Crystal & Symmetry & System & Method & Longest distance from Si to its first shell of neighbours [Å] & Mean transverse strain [%] \\
\hline
NiSi2P3 & Imm2 & -3% uniaxial strain along [001] & r²SCAN & 2.264 & 1.062 \\